Calculated properties

According to DFT-r2SCAN, CaFe2O4-type BaDy2O4 has a cell volume per atom of 16 A^3/atom. At the r2SCAN+rVV10 level, Cs3KHg2F9 (P-3m1) shows a bulk modulus K of 47 GPa. At the r2SCAN+rVV10 level, CdGaSbTe (Pca21) (temperature: 300) shows a lattice thermal conductivity κL in the c direction at room temperature from the phonon BTE with the r2SCAN functional of 4.60 W m⁻¹ K⁻¹. According to DFT-PBEsol, Pt5B2 (C2/c) has a volumetric mass density of 17.92 g cm⁻³, a signed distance to the hull of all other phases (positive above) of 29 meV per atom and a density of states at the Fermi level of 0.39 per eV per atom. At the r2SCAN+U level, NiVO4 (Cmcm) shows a cell volume per atom of 11 A^3/atom. According to DFT-r2SCAN, Hf4CO (P21/c) has a total magnetic moment per atom of 0.0 μ_B/atom. According to r2SCAN+rVV10, Ca3YTi4O12 (Pm) has a heat of formation of -3.6 eV per atom. At the perturbation theory (r2SCAN) level, Lu2UO6 (P2/c) (temperature: 900, bands: hse06, carriers: electrons, doping: 19) shows an ε_inf specified in the AMSET settings of 5.8.